Computed values

Rh(C2H4)2Cp adsorbed on Rh(111) precovered with 7.6 CO per nm² (1.57 nm² cell) was studied in rev-vdW-DF2, where its nearest surface Rh distance from adsorbate C equals 2.16 Å, its longest rhodium-carbon bond length in the adsorbate equals 2.40 Å and its longest C-C bond length in the adsorbate equals 1.49 Å. Mn substituting for Si at the Σ3 (112)[1-10] symmetric tilt grain boundary in fluorite CoSi2 (0.96 solute atoms per nm²) was studied in r2SCAN meta-GGA, where its smallest distance between an manganese atom and any silicon atom equals 2.40 Å, its smallest distance between an manganese atom and any cobalt atom equals 2.40 Å, its Bader-analysis charge state of the manganese solute (negative = electrons gained) equals 0.66 e, its increase in normal expansion over the pure, solute-free grain boundary equals 0.00 Å and its moment on the Mn solute atom equals 3.24 μ_B. A carbon atom occupying an oxygen lattice site neighboring an interstitial hydrogen atom in ZrHfO4 (Pc) (on the O site with 2 Hf + 1 Zr neighbours at a mean 2.11 Å, net spin 1 μB at charge 0 and 0 μB at charge -1, in a metastable form at charge -1) was studied in r2SCAN meta-GGA (remark: one charge is never the lowest (negative U)), where its configuration coordinate displacement ΔQ for the 0/-1 transition equals 2.61 amu^½ Å and its largest shift in atomic position between the relaxed 0 and -1 charge states equals 0.37 Å. Within r2SCAN meta-GGA, a near-interface Si dangling bond with three C back-bonds at SiO2 on both polar faces of 4H-SiC, in model 3 (0.6 Å into the 4H-SiC from interface 1, the Si face, (0001), of 4H-SiC against SiO2, total charge 0, reaction: Si• + H2O → Si-OH + H) (remark: one path at one site in one model; the released atom ends up bonded, not free; the top is that of the reactants' approach, before the bond breaks; not checked against measurements) is found to have an energy barrier from the initial state to the transition state of 0.17 eV and a backward barrier of 2.56 eV. A platinum atom occupying a titanium lattice site in rutile TiO2 (P42/mnm) (charge +1, spin 1/2, about C1 symmetry, nucleus: Ti with 6 O at 1.82 to 2.12 Å, 2.12 Å from the atom with the most spin) was studied in HSE06 hybrid DFT (remark: hardly checked against measurements for such a metal), where its isotropic part of the ⁴⁷Ti hyperfine tensor equals 2.00 MHz and its axial component of the ⁴⁷Ti hyperfine tensor, (A∥ − a_iso)/2 equals -0.16 MHz. Within RPBE//r2SCAN+rVV10, the etch step *RuF3 + *F → RuF4(g) (the Ru is an adatom, and takes F from the terrace) on RuAl(110) with 9.0 F per nm² on its terrace (1.00 nm² cell) (remark: not checked against measurements; a structure isn't fully relaxed; includes a rearrangement of the surface; its electronic state is in doubt; other bonds change too; r2SCAN+rVV10's magnetism here may be an artefact; the open-shell product is less sure; the saddle may be that of another motion) is found to have a max_(i<j) (Ej − Ei) along the reaction path, including desorption of 3.85 eV. The reaction Al (second layer) + Ge (top layer) → Al (top layer) + Ge (second layer) (direct exchange between the top two layers; the two bonded atoms swap places directly, with no adatom or vacancy to help) on clean Si(001)-(2×1) surface with Ge as the topmost atomic layer (2.36 nm² cell) was studied in HSE06-D3(BJ)//r2SCAN+rVV10 (remark: not checked against measurements; its electronic state is in doubt; the reference surface relaxed to a lower form), where its barrier height equals 1.27 eV. Within DD-PBE0 on HSE06 geometries, Ru on Ge's site in diamond-cubic Ge (Fd-3m) (at the measured lattice, charge -1, spin 1/2, about C3v symmetry, nucleus: Ge with 4 Ge at 2.44 to 2.45 Å, 8.08 Å from the atom with the most spin, mean of 3 alike) (remark: sensitive to the k-mesh; the isotropic part lacks core polarization) is found to have an isotropic component of the germanium-73 hyperfine tensor of -9.68 MHz and a ⁷³Ge axial hyperfine parameter b (defined by A∥ = a + 2b) of -0.22 MHz. a single oxygen vacancy with an added NH unit near the amorphous HfO2/amorphous In2O3 heterointerface (1.3 Å into the amorphous In2O3 from interface 1) was studied in HSE06 hybrid DFT (remark: one site in one model; the passivant doesn't stay bonded at the defect; the defect moves or rebonds away from this site; its depth differs with its charge), where its net spin polarization N↑ − N↓ in charge state +6 equals 0.00 μ_B. a Ga vacancy with added 3 H near the interface of Al2O3 on As-terminated In0.5Ga0.5As(001) (5.4 Å into the In0.5Ga0.5As from interface 1, the upper As-terminated (001) face of In0.5Ga0.5As against Al2O3) was studied in r2SCAN meta-GGA (remark: one site in one model; one charge is only metastable; the same calculation in HSE06 missed its lab check), where its defect transition level (+2/+1) above EV of In0.5Ga0.5As equals -0.23 eV, its defect transition level (+2/0) above EV of In0.5Ga0.5As equals -0.45 eV and its defect transition level (+1/0) above EV of In0.5Ga0.5As equals -0.68 eV. Within DD-PBE0 on HSE06 geometries, a boron atom occupying a carbon lattice site neighboring a chlorine atom occupying a carbon lattice site in 4H-SiC (P63mc) (4H polytype, charge +1, spin 1/2, on the hexagonal site of C and the quasi-cubic site of C, about Cs symmetry, nucleus: C with 4 Si at 1.88 to 1.89 Å, 4.36 Å from the atom with the most spin, mean of 2 alike) is found to have an isotropic ¹³C hyperfine coupling constant of 23.5 MHz, an axial component b of the carbon-13 hyperfine tensor (A∥ = a + 2b) of 1.34 MHz and a ∫(ρ↑ − ρ↓) dV over the atom's Voronoi cell of 0.015 electrons. Within PBEsol on r2SCAN geometries, titanium-vacancy-assisted migration of titanium-site gallium in Ti2CN (I41/amd) (an ordered alloy) (remark: the same calculation in r2SCAN missed its lab check; diffusion in real samples may be far faster) is found to have an activation energy of diffusion with equilibrium vacancies, referenced to bulk Ti of 10.17 eV. Within ωB97M-V/C-PCM//B3LYP-D4, aqueous-phase Si–N bond breaking by H3PO4 in silicon nitride modeled by the Si(NH2)2F-NHSiH3 cluster (6 further explicit waters, etchant at 1 mol/L, associative path) (remark: this method missed its lab check; the change with temperature is unreliable; probably overstates the barrier, as another protonated group would leave first; ωB97M-V's Si-N barriers are far below those from measured etch rates) is found to have a decadic logarithm of the Eyring–Polanyi rate per bond in s⁻¹ at 80 °C with etchant at 1 mol dm⁻³ of 6.7 and a decadic logarithm of the Eyring–Polanyi rate per bond in s⁻¹ at 160 °C with etchant at 1 mol dm⁻³ of 6.3. a single Ga adatom on 1L-WSe2 was studied in DFT (PBEsol) (remark: the same calculation in r2SCAN+rVV10 missed its lab check on barriers), where its activation energy for adatom hopping along the easiest direction equals 0.176 eV. Within ωB97M-V/SMD//B3LYP-D4, the aqueous cleavage of the Si-O bond of Si(OH)F2-OH by HF2⁻ with NH4⁺ (3 further explicit waters, etchant at 1 mol/L, its parts already together, associative path) (remark: this method missed its lab check) is found to have a Gibbs energy of activation at 25 °C taken as the largest increase from the reactants or any preceding minimum of 33.3 kJ/mol and a log10(k_Eyring/s⁻¹) per bond at 25 °C with 1 mol/L pre-associated etchant of 7.0. Within r2SCAN on HSE06 geometries, a boron atom occupying a gallium lattice site neighboring an iron atom occupying a gallium lattice site in GaN (charge 0, spin 5/2, about C1 symmetry, nucleus: Ga with 4 N at 1.94 to 1.95 Å, 3.17 Å from the atom with the most spin) (remark: the isotropic part lacks core polarization; in a test radical the isotropic part was over 25% off the all-electron value) is found to have an A_iso(⁶⁹Ga) of 7.33 MHz and a ⁶⁹Ga anisotropic hyperfine parameter b (A∥ = a + 2b) of 1.11 MHz. Interstitial S at the 1/2⟨110⟩ 60° dislocation in Pt (Fm-3m) (Burgers vector 1/2⟨110⟩, line along ⟨110⟩, glide plane (111), one defect per 8.3 Å of line) was studied in DFT (PBEsol), where its S nearest-neighbour distance at the dislocation core equals 2.24 Å, its Loewdin partial charge of the sulfur atom at the dislocation core equals 0.13 e, its distance of the lowest-energy site from the dislocation core centre equals 1.9 Å and its excess Voronoi volume of its most stable site in the clean dislocation core equals 5.4 %. the reaction SiHCl3* → SiCl3* + H* on Si-terminated IrSi(011) (axes b < a < c) precovered with 3.8 PF3 per nm² (1.57 nm² cell) was studied in harmonic transition-state theory on optB88-vdW//rev-vdW-DF2 (remark: the same calculation in rev-vdW-DF2 missed its lab check on clean surfaces' barriers; may be too fast, as any rise to the separated fragments isn't counted), where its log10 of the rate constant of the forward reaction in s⁻¹ at 200 °C equals 7.3, its log10 of the rate constant of the forward reaction in s⁻¹ at 300 °C equals 8.0, its log10 of the rate constant of the forward reaction in s⁻¹ at 400 °C equals 8.4 and its log10 of the reactive sticking probability at 300 °C, assuming no blocking by the layer equals -4.0. A missing aluminum atom in AlAs (net spin 3 μB at charge 0 and 2 μB at charge -1) was studied in HSE06 hybrid DFT (remark: the spin is unsure; the carrier changes its orbital on the way; such barriers missed their lab check, and real ones can be far lower), where its Marcus barrier for conduction-band electron capture by the 0 charge state equals 1.03 eV and its hole capture barrier from Marcus theory (initial charge state -1) equals 0.18 eV. the transition state of the gas-phase ligand exchange Rh(EtCp)(CO)2 + Al(CH3)3 → Rh(CH3)(CO)2 + Al(EtCp)(CH3)2 (singlet path, step 1 of 2) was studied in ωB97X-D3(BJ), where its Rh-C internuclear distance for the bond broken in going from reactants to products equals 2.23 Å, its Mayer bond order of the Rh–C bond broken in the reaction equals 1.12, its Al-C internuclear distance for the bond broken in going from reactants to products equals 2.00 Å, its Mayer bond order of the Al–C bond broken in the reaction equals 0.93, its r_Rh–C (bond formed during the reaction) equals 2.87 Å and its Mayer bond order for the rhodium–carbon bond established in the course of the reaction equals 0.14. Within r2SCAN meta-GGA, GaSb (F-43m) (under a constant hydrostatic pressure of 8 GPa, in tension along [111], other stresses relaxed, stress and strain counted from the hydrostatic state) is found to have a transverse strain ε_[1-10] under an applied tensile strain of 15% of -3.0 %, a transverse strain ε_[1-10] under an applied tensile strain of 17.5% of -3.5 %, a transverse strain ε_[1-10] under an applied tensile strain of 20% of -4.3 %, a transverse strain ε_[1-10] under an applied tensile strain of 22.5% of -5.0 % and a transverse strain ε_[1-10] under an applied tensile strain of 25% of -6.3 %. Within r2SCAN+rVV10, one triplet O2 molecule in Y2Si2O7 (amorphous) (at one cell's lowest site, centred 2.42 Å from the nearest atom of the undisturbed glass, closest contact O to O 2.53 Å, at rest) (remark: a learned potential made the glass; the search can miss sites where the gas takes an electron or reacts) is found to have a net AIM charge on the molecule of -0.10 e, a spin population on the molecule normalised to that of the free molecule of 0.95, a molecular bond length of 1.229 Å, a largest atomic displacement u_max (glass atoms only) of 0.24 Å and a glass strain energy of 0.14 eV. In on P's site at the In core of the 90° Shockley partial in InP (F-43m) (Burgers vector 1/6⟨112⟩, line along ⟨110⟩, glide plane (111), core structure: glide set, with the double-period reconstruction, one defect per 16.7 Å of line) was studied in r2SCAN meta-GGA (remark: this method missed its lab check in Si), where its segregation energy to the dislocation with EF at VBM + 0.54 eV, sign chosen so that positive means attraction equals 1.93 eV and its segregation energy to the dislocation with EF at VBM + 1.03 eV, sign chosen so that positive means attraction equals 1.59 eV. Within HSE06 ΔSCF on r2SCAN+rVV10 geometries, a C atom (in C9H17N2Zr; bonded to 3 H and N; one of 4 alike) of the adsorbed product of the step N-H* + ZrCp(NMe2)3 → N-Zr(C5H5)(NMe2)2* + HNMe2 on NH2/H-terminated AlN(10-10) (one NH2 on each top-layer Al, one H on each top-layer N) (coverage 1.08 per nm²) (remark: its lab check passed, but had no case like this; the product may have lower forms) is found to have a C 1s BE (vs. E_vac of the adsorbate-free surface, one-point calibration to experiment) of 289.44 eV. Within optB88-vdW//rev-vdW-DF2, Si2H6 adsorbed on Ni/Si-terminated NiSi(111) precovered with 1.3 iPr-amd per nm² (1.54 nm² cell, iPr-amd: N,N'-diisopropylacetamidinate) (remark: the same calculation in rev-vdW-DF2 missed its lab check on clean surfaces; an adsorbed state may be short-lived; the clean surface's cell may differ in width; it binds differently on the clean surface) is found to have a change in adsorption energy relative to the clean surface (positive = weaker binding) of -0.28 eV. Nb-doped cubic SrTiO3 (Pm-3m) with 12.5% of the Ti sites substituted (2.1×10²¹ cm⁻³) (periodic array of neutral dopants, at the undoped r2SCAN lattice, no spin-orbit coupling) was studied in TASK on r2SCAN geometries (remark: not checked against measurements; forms that distort the whole host were lower), where its valence-band shift ΔEv relative to the undoped crystal, aligned at the host cores equals -0.177 eV, its Bloch character retained by the valence band edge equals 99 %, its Nb contribution to the valence band maximum equals 0.0 %, its conduction-band shift ΔEc relative to the undoped crystal, aligned at the host cores equals -0.010 eV, its unfolded spectral weight of the conduction band minimum equals 84 % and its percentage contribution of niobium to the conduction band minimum (CBM) equals 19 %. A sulfur atom occupying an oxygen lattice site neighboring a sulfur atom occupying an oxygen lattice site in monoclinic Ga2O3 (charge +1, spin 1/2, on the O site with 3 Ga at a mean 1.91 Å and the O site with 3 Ga at a mean 1.91 Å, about Ci symmetry, nucleus: S with 3 Ga at 2.22 to 2.36 Å and 1 S at 2.44 Å, part of the defect and with the most spin, mean of 2 alike) was studied in PBEsol on HSE06 geometries (remark: this charge is never the stable one), where its ³³S nuclear quadrupole coupling constant equals -18.4 MHz and its ∫(ρ↑ − ρ↓) dV over the atom's Voronoi cell equals 0.340 electrons. a 5-atom Bi cluster on bare Si(100), with buckled dimers (p(2×2)) (lowest form found, unreacted with the surface) was studied in DFT (PBEsol) (remark: the same calculation in r2SCAN+rVV10 missed its lab check), where its Eb = [n E_adatom/slab − E_cluster/slab − (n − 1) E_slab]/n equals 0.56 eV, its adatom detachment energy (one atom, final state an isolated adatom) equals 0.25 eV, its per-atom atomisation energy of the adsorbed cluster into gas-phase atoms, leaving the clean slab equals 3.44 eV and its E_frag (3 + 2 atoms, fragments adsorbed) equals -0.71 eV. Within ωB97X-D3(BJ), the gas-phase reaction Mo(CO)5 + SiH(OSiH3)3 → MoH(Si(OSiH3)3)(CO)5 (second reactant: a molecular model of a hydride; surface modeled: silica) is found to have a singlet-path TS entropy at 298 K and 1 bar with respect to infinitely separated reactants of -186.7 J/(mol K) and a zero-point term in the enthalpy of activation for the singlet pathway, referenced to separated reactants of 2.6 kJ/mol. Within optB88-vdW//rev-vdW-DF2, hydrogen loss from adsorbed SiHCH3 (SiHCH3* → SiCH3* + H*) on the Si/Ti-terminated C54-TiSi2(131) slab with bulk axes a < b < c (remark: the same calculation in rev-vdW-DF2 missed its lab check) is found to have an activation energy from the adsorbed reactant of 0.36 eV. the aqueous cleavage of the Si-Si bond of SiH(NH2)2-SiH3 (a cluster model of silicon-rich nitride) by HF (3 further explicit waters, etchant at 1 mol/L, associative path) was studied in DLPNO-CCSD(T)/CBS//B3LYP-D4 plus ωB97M-V/SMD solvation (remark: this method missed its lab check), where its free energy of the pre-reaction complex with respect to the isolated reactants at 25 °C equals 10.9 kJ/mol, its first transition-state free energy referenced to the reactants at infinite separation (silicon–fluorine bond formation, 25 °C) equals 15.3 kJ/mol, its relative Gibbs energy of intermediate 1 (adduct, 25 °C, separated reactants = 0) equals -42.4 kJ/mol, its free energy of intermediate 2 (an adduct) with respect to the isolated reactants at 25 °C equals 15.8 kJ/mol, its ΔG(TS3, Si–O formation) vs. separated reactants at 25 °C equals 24.4 kJ/mol and its G_rel of the 3rd intermediate (adduct, T = 25 °C, zero at isolated reactants) equals -60.6 kJ/mol. The etch step (*O)3Si(OH) + HF(g) + HF(g) → (*O)2SiF(OH) + *OH + HF(g) (HF breaking the Si-O back bond, with a second HF as the proton's relay) on OH-covered amorphous SiO2 (4.1 nm⁻²) (at a site where one Si atom starts bonded to O at 1.59, O at 1.61, O at 1.64, O at 1.65 Å, 1.45 nm² cell) was studied in HSE06-D3(BJ)//r2SCAN+rVV10 (remark: r2SCAN+rVV10 missed its lab check on barriers; a higher saddle may lie on the way; one patch of a glass that a learned potential made; one site of one small amorphous model; the saddle covers only part of the step; the surface is metastable, as it has a lower form), where its activation energy from the adsorbed state equals 1.39 eV.